RbNaCdO2 (space group C2/c)
functional: r2SCAN
conduction-band effective mass: 0.34 mₑ

ThOHCl (space group R-3m, no. 166), ultrathin sheet, 2-layer slab
functional: HSE06+D3(BJ)
E_vac − E_CBM: 3.28 eV

YIr3Al2 (space group P6/mmm, no. 191)
functional: HSE06
density of states within about 0.4 eV of the Fermi energy: 0.452 states/eV per atom
G_Hill: 106.3 GPa
Hill-averaged Young's modulus: 269.1 GPa
elastic constant C11: 337.5 GPa
elastic constant C12: 96.06 GPa
elastic constant C13: 127.8 GPa

Ti3PtSe6 (space group R-3, no. 148), neutral missing selenium atom, 30 atoms per supercell
functional: rev-vdW-DF2
density of states within about 0.4 eV of the Fermi energy: 0.595 states/eV per atom